{"compound": "NiPd₂Pt", "space_group": "#123", "method": "r2SCAN", "worst-axis ρ0λ [×10⁻¹⁶ Ω m²]": 9.74, "spin polarisation of the current [%]": 17}
{"compound": "La2Ni3Ir", "space_group": "R-3m", "method": "r2SCAN", "bulk modulus B0 [GPa]": 129}
{"compound": "Cs₂AgAu", "space_group": "#38", "method": "r2SCAN", "Vzz(Ag) [×10²¹ V/m²]": 8.49, "asymmetry parameter η of the Ag EFG tensor": 0.81}
{"compound": "Ti6RhAu", "space_group": "Pm-3", "method": "r2SCAN", "average imaginary part of the interband relative permittivity (800–2500 nm)": 57}